First-principles data

Calculations on yttrium at the hafnium position paired with an oxygen vacancy in zircon-type HfSiO4 (charge 0, spin 1/2, about Cs symmetry, nucleus: Hf with 8 O at 2.09 to 2.27 Å, 3.64 Å from the atom with the most spin) with DFT-HSE06 (remark: this charge is never the stable one; the isotropic part lacks core polarization) yield a principal ¹⁷⁷Hf hyperfine value (smallest in size) of 22.6 MHz, a principal ¹⁷⁷Hf hyperfine value (middle in size) of 22.7 MHz and a principal ¹⁷⁷Hf hyperfine value (largest in size) of 28.8 MHz.